Computed values

According to r²SCAN, CaHg3 in P6_3/mmc has an interband ε2 (3 eV) of 6.5 and an interband ε2 (5 eV) of 3.6. At the r²SCAN level, MgTi5Ir6 in Immm shows an interband ε2 (3 eV) of 25 and an interband ε2 (5 eV) of 13. At the r²SCAN level, YCu2AlSi in I4mm shows an interband ε2 (0.5 eV) of 17, an interband ε2 (0.75 eV) of 16, an interband ε2 (1 eV) of 23, an interband ε2 (1.25 eV) of 16, an interband ε2 (1.5 eV) of 15 and an interband ε2 (2 eV) of 12. According to r²SCAN, Y3Pd2PtIn3 in P-62m has an interband ε2 (3 eV) of 10 and an interband ε2 (5 eV) of 7.5.